DFT results

According to r²SCAN, Fe4 Ga3 Ti1 (Pmmm) has an atomic volume of 13.3 Å^3/atom.